DFT results

Crystal, Space group, System, Theory, Remark, Result
diamond cubic Si, -, "Ge on a lattice site paired with Fe at an interstitial site, charge +1, spin 3/2, about Cs symmetry, nucleus: Si with 4 Si at 2.33 to 2.35 Å, 4.8 Å from the atom with the most spin", PBEsol on HSE06 geometries, -, spin density integrated over the atom's Voronoi cell 0.025 electrons
4H-SiC, "P63mc, #186", "C vacancy defect paired with H at an interstitial site, 4H polytype, charge 0, spin 1/2, on the quasi-cubic site of C, about Cs symmetry, nucleus: Si with 4 C at 1.88 to 1.90 Å, 3.14 Å from the atom with the most spin", r2SCAN on HSE06 geometries, -, spin density integrated over the atom's Voronoi cell 0.005 electrons
monoclinic HfO2, P21/c, "Al on Hf's site, charge +1, spin 1, about C1 symmetry, nucleus: Hf with 7 O at 2.03 to 2.25 Å, 2.25 Å from the atom with the most spin", HSE, "a lower, rearranged state exists", spin density integrated over the atom's Voronoi cell -0.020 electrons; spin-up minus spin-down s occupation in the atom's PAW sphere -0.001 electrons; p-projected spin magnetization within the atom's PAW sphere -0.002 electrons; atomic d spin population ρd (PAW sphere) -0.020 electrons